{"formula": "YAsTe", "sg": "P4/nmm", "xc": "r2SCAN", "calculated bandgap [eV]": 0.0}
{"formula": "YAsO3", "sg": "R3m", "xc": "r2SCAN", "average electronic part of the relative permittivity": 3.227, "polarization-averaged long-wavelength refractive index": 1.796, "birefringence (ne − no)": -0.080}
{"formula": "HfFeNiSi2", "sg": "No. 119", "case": "-1.6% [001] uniaxial strain", "xc": "MS-B86bl", "average volume per atom [Å³/atom]": 13}
{"formula": "RaMg2SeS2", "sg": "No. 71", "xc": "HSE06", "calculated bandgap [eV]": 2.9}
{"formula": "KAuI2 (potassium diiodoaurate(I))", "sg": "No. 194", "xc": "optB86b-vdW", "average volume per atom [Å³/atom]": 52}
{"formula": "HfTi4VN6", "sg": "P3m1", "xc": "PBEsol", "remark": "without LO-TO splitting", "highest optical phonon frequency at Γ [cm-1]": 600}
{"formula": "MgHg2Te3", "sg": "No. 44", "xc": "PET-OMat-S (machine-learned potential)", "remark": "without LO-TO splitting", "highest optical phonon frequency at Γ [cm-1]": 234}
{"formula": "TiNbMoPt", "sg": "F-43m", "xc": "SCAN", "average DOS within approximately ±0.2 eV of the Fermi level [states/eV per atom]": 0.882, "mean magnitude of the group velocity on the Fermi surface [10⁵ m/s]": 3.345}
{"formula": "K2CdBr2Cl2", "sg": "C2/m", "xc": "PBEsol", "lowest optical phonon frequency at Γ (imaginary shown as negative) [cm-1]": 49.95}
{"formula": "ScZrZn", "sg": "No. 129", "xc": "optB86b-vdW", "heat of formation [eV atom⁻¹]": -0.2}
{"formula": "PtNi2Co3", "sg": "No. 123", "xc": "HSE06", "remark": "doubtful: it relaxed to a cell whose proportions differ from the given one's by over 8%", "heat of formation [eV atom⁻¹]": -0.2}
{"formula": "ordered In0.75Al0.25Sb0.625As0.375", "sg": "No. 8", "xc": "PET-OMat-S (machine-learned potential)", "shear modulus (VRH average) [GPa]": 22.97, "modulus of elasticity (Hill average) [GPa]": 58.61, "Hill-averaged Poisson ratio": 0.276, "empirical-model Hv [GPa]": 3.468, "longitudinal sound speed in the polycrystalline material [km s⁻¹]": 3.817, "polycrystalline shear wave velocity [km s⁻¹]": 2.123}
{"formula": "TiWGe", "sg": "No. 107", "xc": "HSE06", "θD from the mean sound velocity [K]": 429.3}
{"formula": "RuIrNiAl3", "sg": "P3m1", "case": "on the lattice of RuCoNiAl3", "xc": "r2SCAN", "average DOS within approximately ±0.2 eV of the Fermi level [states/eV per atom]": 0.387, "orientationally averaged unscreened plasma frequency [eV]": 4.685, "Drude ħω_p (ab-plane component) [eV]": 4.667, "Drude plasma energy ħω_p along the c axis [eV]": 4.721, "direction-averaged ρλ [10⁻¹⁶ Ω m²]": 14.48, "ρλ perpendicular to the c-axis [10⁻¹⁶ Ω m²]": 14.14}
{"formula": "Cs2Rb2CdP2", "sg": "R-3m", "xc": "optB88-vdW", "heat of formation [eV atom⁻¹]": -0.5}
{"formula": "MgNi2Al", "sg": "No. 225", "xc": "r2SCAN", "average volume per atom [Å³/atom]": 13}